{"compound": "single Cu adatom on Cu(100) with a 3:1 Cu:Pb mixed surface layer", "method": "transition-state theory on r2SCAN+rVV10", "remark": "not checked against measurements; the adatom is metastable, as it's lower once it enters or rearranges the surface; the added element's arrangement is assumed; the prefactor is assumed, and may be tenfold off", "exchange frequency per pathway with a surface atom at 25 °C [s⁻¹]": 9.1e+07, "exchange frequency per pathway with a surface atom at 100 °C [s⁻¹]": 7.7e+08, "exchange frequency per pathway with a surface atom at 250 °C [s⁻¹]": 8.7e+09, "exchange frequency per pathway with a surface atom at 400 °C [s⁻¹]": 3.4e+10}